Pb2Bi2Se2S3 (P-3m1) was studied in HSE06, where its computed energy gap equals 0.89 eV. Pb2HgS3 (C2/m) was studied in r2SCAN+rVV10, where its computed energy gap equals 0.53 eV. ScNbPd2Sn2 (Pmn21) was studied in HSE06, where its computed energy gap equals 0.57 eV. Within HSE06, La2O (P4/mmm) is found to have a computed energy gap of 0.00 eV. RbIn5S8 (C2/m) was studied in HSE06, where its computed energy gap equals 2.33 eV. Ca2Cr3O8 (P-1) was studied in r2SCAN+U, where its computed energy gap equals 0.55 eV. Within r²SCAN, CaAu4Ge2 (C2/m) is found to have a computed energy gap of 0.00 eV. Rb2NaAsCl6 (I4/m) was studied in r2SCAN+rVV10, where its computed energy gap equals 3.45 eV. Within HSE06, InV3O9 (C2/c) is found to have a computed energy gap of 4.20 eV. BaAgI3 (C2/m) was studied in HSE06, where its computed energy gap equals 3.79 eV. Within r²SCAN, SrZn12 (I4/mmm) is found to have a computed energy gap of 0.00 eV. Within HSE06, magnetoplumbite-type SrGa12O19 is found to have a computed energy gap of 3.99 eV.